Compound & Space group & Case & Functional & Remark & Result \\
\hline
zinc blende InP & - & Si in an interstitial position & r2SCAN+rVV10 & the guest may have taken a host atom's site & nearest-neighbour Si–P distance, charge state 0 2.27 Å \\
In$_4$AsP$_3$ & P-43m, no. 215 & Si in an interstitial position, alloy with an ordered atomic arrangement & HSE06 hybrid DFT & this charge state isn't settled & nearest-neighbour Si–P distance, charge state +2 2.45 Å; nearest-neighbour Si–P distance, charge state 0 2.27 Å \\